Calculated properties

Formula & Method & Result \\
\hline
Σ9(114) grain boundary in Cu with substitutional S at the loose site & r2SCAN (on a learned potential's structure, mesh ang: 32) & GB segregation energy E_seg per defect -0.2 eV; GB energy 0.59 J m-2 \\
a (21-30) grain boundary in Ru with O in hole 1 & HSE06 (on a learned potential's structure, coarse mesh) & GB segregation energy E_seg per defect -2.26 eV \\